DFT results

HSE06 on r2SCAN geometries run on amorphous InGaZnO4 (cooled at 270 K/ps), O atom (bonded to 2 In and 2 Zn; 2.66 Å from the defect) at interstitial H (charge -1; as a hydroxyl; nearest metals Zn at 2.6 Å, In at 2.7 Å, In at 2.7 Å, In at 2.7 Å and In at 2.9 Å) (remark: such values missed their lab check; a learned potential made the glass; it may ionize in a larger cell; metals trap two of the electrons, and in HSE06 such forms are almost never as stable as charge +1) finished: ¹⁷O C_Q = -1.05 MHz